DFT results

formula & space group & system & method & remark & result \\
\hline
Li2PtI6O18 & P3 & Li antisite on the Pt site & r2SCAN with HSE06 band edges & further charges may be stable & unpaired electrons (charge -1) 0.00; unpaired electrons (charge -2) 1; unpaired electrons (charge -3) 0.00 \\
alpha-GeSe & Pnma & As on Se's site & r2SCAN+rVV10 with HSE06 band edges & - & unpaired electrons (charge 0) 1; unpaired electrons (charge -1) 0.00 \\
orthorhombic Sr2Si & - & Ni at the Sr position, Wyckoff 4c, x = 0.15, y = 0.25, z = 0.58 & r2SCAN with HSE06 band edges & further charges may be stable & unpaired electrons (charge 0) 2; unpaired electrons (charge -1) 1 \\
Mg8B5N10I & Imma & Si at the B position, 8h site at (0, 0.04, 0.65) & r2SCAN with HSE06 band edges & - & unpaired electrons (charge +1) 0.00; unpaired electrons (charge 0) 1; unpaired electrons (charge -1) 0.00 \\